First-principles data

## tetragonal Sr3Sc2O5Te [P4/mmm, no. 123], phosphorus substitutional on oxygen (4-fold site), doped with 10% phosphorus
MGGAC results
net spin magnetization integrated over the cell: 1.006 μB
maximum site-projected spin moment: 0.331 μB

## cubic Ni7Ge [Fm-3m, no. 225], silicon substitutional on germanium, substituted fraction x = 1/4
DFT (PBEsol) results
remark: doubtful: two programs disagree under PBEsol
net spin magnetization integrated over the cell: 9.551 μB